DFT results

Formula	Method	Remark	out-of-plane static dielectric constant of the film
1L WSe2 covered by orthorhombic SrZrO3(001)	r2SCAN+rVV10	it rests on a soft mode; this method missed its lab check	31.2
Pnma YScO3(001) on Pm-3m NiAl(110)	r2SCAN+rVV10	this method missed its lab check	23.9
fcc Au(111) covered by HfO2(011) (Pbca)	r2SCAN+rVV10	this method missed its lab check	20.0
Fm-3m CaF2(110) on Pm-3m FeCo(110)	r2SCAN+rVV10	this method missed its lab check	6.93
cubic Fe(110) covered by ferroelectric orthorhombic ZrO2(110)	r2SCAN+rVV10	this method missed its lab check	24.5
bcc W(100) covered by X1-La2SiO5(010)	r2SCAN+rVV10	this method missed its lab check	14.7
F-43m BN(110) on Fm-3m Cu(110)	r2SCAN+rVV10	this method missed its lab check	7.14
fcc Au(100) covered by monoclinic ZrO2(110)	r2SCAN+rVV10	this method missed its lab check	20.9